Computed values

When C on O's site with added H near the interface of amorphous SiO2 on β-Ga2O3(-201) (3.2 Å from interface 1 on the β-Ga2O3 side) is calculated with DFT-HSE06 (remark: one site in one model; includes a wider rearrangement of the stack; an unsure charge correction; its depth differs with its charge; the passivant doesn't stay bonded at the defect; not checked against measurements), the binding energy (positive if bound) relative to interstitial H 5.2 Å into the β-Ga2O3 (Fermi level at the VBM of β-Ga2O3) is 2.35 eV.